Simulation summary

| compound | space group | system | functional | remark | result |
|---|---|---|---|---|---|
| W2MoN3 | P-6m2 | S substituting for N (next to 6 W), 1 in 12 | rVV10 | - | density of states within about 0.4 eV of the Fermi energy 0.535 states/eV per atom |
| Sc2Pd2Pb | P4/mbm | neutral Pb vacancy, 30-atom cell | MS-PBEl | - | density of states within about 0.4 eV of the Fermi energy 0.574 states/eV per atom |
| Sr3Ga3Al2 | P21/m, No. 11 | neutral strontium self-interstitial (Sr_i), 32-atom cell, from the pure elements | DFT-PBEsol | - | defect formation enthalpy ΔH_f 2.4 eV |
| Co6Al5Ge (010) | Cmmm, No. 65 | 12.0 Å film | DFT-r2SCAN | doubtful | E_surf 2.2 J/m2 |
| La2AgSn2 (100) | P4/mbm, No. 127 | 7.6 Å film | DFT-PBEsol | - | E_surf 1.0 J/m2 |
| Ti3AgS6 | P-31c, No. 163 | - | DFT-HSE06 | - | density of states within about 0.4 eV of the Fermi energy 0.347 states/eV per atom |
| AlB2-type yttrium disilicide | - | iridium-for-silicon substitution (Ir_Si), 6.25% Ir | DFT-PBEsol | - | density of states within about 0.4 eV of the Fermi energy 0.407 states/eV per atom |
| Ag5PdAl9 | R3, No. 146 | - | DFT-PBEsol | - | theoretical E_g 0.0 eV |